First-principles data

When the reaction Hf(NMe2)4 → C8H23HfN4* + H* (by C-H scission; Hf(NMe2)4 = tetrakis(dimethylamido)hafnium) at a full inhibitor layer of CF3C2H4SH (bound by CF3C2H4SH → C3H4SF3* + ½ H2; 6.1 per nm²) on clean W(110) (1.48 nm² supercell, gas pressure 10 Pa) is calculated with transition-state theory on optB88-vdW//r2SCAN+rVV10 (remark: not checked against measurements; from a constrained structure, not a true saddle; with estimated vibrations), the Arrhenius parameter Ea for the rate constant from the adsorbed state at 250 °C is 8.10 eV, the log10(k/s⁻¹) from the adsorbed state at 250 °C is -69.6 and the decadic logarithm of the reaction probability per incident molecule at 250 °C is -81.7.

We ran transition-state theory on r2SCAN+rVV10 on the reaction [C6H5O]* + MoCl5 → Cl* + [C6H5O]MoCl4 at a full inhibitor layer of phenol (bound by phenol + OH* → C6H5O* + H2O; 4.1 per nm²) on amorphous SiO2 with 4.1 OH per nm² (1.45 nm² cell, gas at 10 Pa) (remark: not checked against measurements; one patch of a glass that a learned potential made; the slab has a lower form; with estimated vibrations) and found that its Arrhenius parameter Ea for the rate constant from the adsorbed state at 400 °C is 2.64 eV, its log10 of the prefactor of the reaction from the adsorbed state in s⁻¹ at 400 °C is 12.2, its log10(k/s⁻¹) from the adsorbed state at 400 °C is -7.6, its log10(k_rev/s⁻¹) at 400 °C is -0.6 and its decadic logarithm of the reaction probability per incident molecule at 400 °C is -20.0.

When the reaction O-H* + Hf(NMe2)4 → O-Hf(NMe2)3* + HNMe2 (Hf(NMe2)4 = tetrakis(dimethylamido)hafnium) at a full inhibitor layer of butanoic acid (bound by nPrCOOH + OH* → C4H7O2* + H2O; 5.0 per nm²), less one molecule per cell, on amorphous HfO₂ with 6.7 OH/nm² (1.19 nm² supercell, gas pressure 10 Pa) is calculated with transition-state theory on optB88-vdW//r2SCAN+rVV10 (remark: not checked against measurements; a surface atom is drawn up, over an unknown barrier; an unconfirmed saddle; one patch of a glass that a learned potential made; the top may be a constrained point on the way into the layer; with estimated vibrations), the Arrhenius parameter Ea for the rate constant from the adsorbed state at 250 °C is 1.22 eV, the log10(k/s⁻¹) from the adsorbed state at 250 °C is -2.5, the log10(k_rev/s⁻¹) at 250 °C is 5.6 and the decadic logarithm of the reaction probability per incident molecule at 250 °C is -11.7.

When the reaction [C4H9S]* + SiH3(NSi2H6) → NSi2H6* + [C4H9S]SiH3 at a full inhibitor layer of butanethiol (bound by BuSH → C4H9S* + ½ H2; 5.6 per nm²) on clean TiN(100) surface (1.78 nm² supercell, gas pressure 10 Pa) is calculated with transition-state theory on r2SCAN+rVV10 (remark: not checked against measurements; from a constrained structure, not a true saddle; the reference layer relaxed to a lower form; with estimated vibrations), the Arrhenius parameter Ea for the rate constant from the adsorbed state at 250 °C is 4.52 eV, the log10 of the prefactor of the reaction from the adsorbed state in s⁻¹ at 250 °C is 8.5, the log10(k/s⁻¹) from the adsorbed state at 250 °C is -35.0 and the decadic logarithm of the reaction probability per incident molecule at 250 °C is -49.2.

When the reaction Ru(chd)(CO)3 → Ru(chd)(CO)2* + CO* (Ru(chd)(CO)3 = tricarbonyl(1,3-cyclohexadiene)ruthenium) at a full inhibitor layer of aniline (bound by aniline → C6H6N* + ½ H2; 5.4 per nm²), less one molecule per cell, on clean Cu(111) (1.48 nm² supercell, gas pressure 10 Pa) is calculated with transition-state theory on r2SCAN+rVV10 (remark: not checked against measurements; from a constrained structure, not a true saddle; with estimated vibrations), the Arrhenius parameter Ea for the rate constant from the adsorbed state at 250 °C is 3.08 eV, the log10 of the prefactor of the reaction from the adsorbed state in s⁻¹ at 250 °C is 12.5, the log10(k/s⁻¹) from the adsorbed state at 250 °C is -17.2 and the decadic logarithm of the reaction probability per incident molecule at 250 °C is -31.4.

When the reaction [C2H5O]* + Hf(NMe2)4 → NMe2* + [C2H5O]Hf(NMe2)3 (Hf(NMe2)4 = tetrakis(dimethylamido)hafnium) at a full inhibitor layer of ethanol (bound by EtOH + OH* → C2H5O* + H2O; 5.7 per nm²), less one molecule per cell, on wurtzite-type CoO(0001) surface with a bridging OH coverage of 5.7 nm⁻² (model of the native oxide of Co) (1.40 nm² supercell, gas pressure 10 Pa) is calculated with transition-state theory on r2SCAN+rVV10 (remark: not checked against measurements; from a constrained structure, not a true saddle; with estimated vibrations), the Arrhenius parameter Ea for the rate constant from the adsorbed state at 250 °C is 0.79 eV, the log10 of the prefactor of the reaction from the adsorbed state in s⁻¹ at 250 °C is 9.9, the log10(k/s⁻¹) from the adsorbed state at 250 °C is 2.3 and the decadic logarithm of the reaction probability per incident molecule at 250 °C is -11.5.

We ran transition-state theory on r2SCAN+rVV10 on the reaction Hf(NMe2)4 → C8H23HfN4* + H* (by C-H scission; Hf(NMe2)4 = tetrakis(dimethylamido)hafnium) at a full inhibitor layer of aniline (bound by aniline → C6H6N* + ½ H2; 3.3 per nm²), less one molecule per cell, on clean Ru(10-10) (0.92 nm² supercell, gas pressure 10 Pa) (remark: not checked against measurements; crowded by its periodic images; r2SCAN+rVV10's magnetism here may be an artefact; with estimated vibrations) and found that its Arrhenius parameter Ea for the rate constant from the adsorbed state at 250 °C is 0.43 eV, its log10 of the prefactor of the reaction from the adsorbed state in s⁻¹ at 250 °C is 8.4 and its log10(k/s⁻¹) from the adsorbed state at 250 °C is 4.2.

When the reaction Ru(EtCp)* + H2 → RuH(EtCp)* + H* (with that H on an atom that held the fragment) on amorphous Al₂O₃ carrying chemisorbed O-Ru(EtCp)* (from Ru(EtCp)(dmpd) + O-H*, Hdmpd eliminated), 7.2 OH per nm² (1.11 nm² supercell, gas pressure 10 Pa) is calculated with transition-state theory on rev-vdW-DF2//r2SCAN+rVV10 (remark: not checked against measurements; a bond of the adsorbed molecule is much longer than in the gas; one patch of a glass that a learned potential made; the slab has a lower form), the Arrhenius parameter Ea for the rate constant from the adsorbed state at 250 °C is 0.73 eV, the log10(k/s⁻¹) from the adsorbed state at 250 °C is 6.0 and the log10 of the site-normalized forward reaction rate in s⁻¹ at 250 °C, treating the reaction as irreversible is -3.9.

When the reaction MoO2Cl2 → MoOCl2* + O* at a full inhibitor layer of aniline (bound by aniline → C6H6N* + ½ H2; 3.9 per nm²) on bare cubic TaN(100), distorted (1.54 nm² cell, gas at 10 Pa) is calculated with transition-state theory on optB88-vdW//r2SCAN+rVV10 (remark: not checked against measurements; from a constrained structure, not a true saddle; its electronic state is in doubt; other bonds change too; the adsorbed precursor is ionized, so this holds only at about one per cell; the ideal slab's distortion is peculiar to this cell; with estimated vibrations), the Arrhenius parameter Ea for the rate constant from the adsorbed state at 400 °C is 0.48 eV and the log10(k/s⁻¹) from the adsorbed state at 400 °C is 6.3.

We ran transition-state theory on rev-vdW-DF2//r2SCAN+rVV10 on the reaction O-H* + MoCl5 → O-MoCl4* + HCl on silicon (100)-(2×1) surface in which every dimer carries one OH group and one hydrogen atom (OH always on the same side of the row) (1.18 nm² supercell, gas pressure 10 Pa) (remark: this method missed its lab check on sticking probabilities; a lower, reacted state exists; includes a surface proton's move; other bonds change too) and found that its Arrhenius parameter Ea for the rate constant from the adsorbed state at 250 °C is 0.73 eV and its log10(k/s⁻¹) from the adsorbed state at 250 °C is 7.6.